First-principles data

| Crystal | Case | Method | Remark | Baseline mean ICOHP per surviving O–Zr back bond, prior to modification, surface O that goes on to bond 1 added H [eV] | Bond-averaged ICOHP for intact back bonds from surface O with 1 added H to neighboring Zr, after modification [eV] |
|---|---|---|---|---|---|
| initially bare monoclinic ZrO2(-111), after adsorbing 3.0 HCl per nm² | 1.33 nm² cell | r2SCAN+rVV10 | from a provisional projection | -5.80 | -3.56 |